formula  space group  system  method  result
LaAg3Au  P21/m  -  r2SCAN  volume 22 Å3/atom
Pt2Ag3  R-3m  (0001) surface  r2SCAN  O adsorption energy (r2SCAN) 2.24 eV; r2SCAN-calculated adsorption energy E_ads for CO -0.25 eV; atomic oxygen adsorption energy minus CO adsorption energy from the r²SCAN meta-GGA 2.494 eV
LuRuB₂  Pnma  (101) facet  PBEsol  surface energy per unit area 2.2 J/m^2
Ag16Ta15MoO48  P1  -  r2SCAN  heat of formation -2.2 eV per atom
1T-HfS2  P-3m1  -  HSE06+D3  heat of formation -1.8 eV per atom
Mo₅Ge₃  I4/mcm  neutral vacant Mo site (Va_Mo)  PBEsol  net moment change per monovacancy (ΔM_vac) 0.00 μ_B
Sc₃ZrO₆  P2₁/m  -  r2SCAN, for its lowest face  specific surface energy 1.28 J/m^2; work function Φ 3.21 eV
Gd₄Zr₃O₁₂  P-1  -  r2SCAN+rVV10  total magnetic moment per atom 0.0 μB/atom
ScNiGa₅  P4/mmm  -  r2SCAN  total magnetic moment per atom 0.0 μB/atom
Hf7ZrO16  P-1  -  HSE06  calculated energy gap including spin-orbit interaction 5.59 eV
Ca₃Al₂O₆  R-3  -  HSE06  total magnetic moment per atom 0.0 μB/atom
SrMo₂O₄(AsO₄)₂  P2₁/c  -  r2SCAN  incompressibility 60 GPa
Mg₆TiO₈  Fm-3m  -  r2SCAN+U  mass density 3.56 g/cm³; formation energy ΔE_cp relative to the most competing phases 33 meV/atom
Al7SbSi16O42(O2)3  P1  -  r2SCAN+rVV10  heat of formation -2.9 eV per atom
NdDy₃  P6₃/mmc  (20-21) facet  r2SCAN+rVV10  surface energy per unit area 1.1 J/m^2
NaMgAs  P4/nmm  -  r2SCAN  total magnetic moment per atom 0.0 μB/atom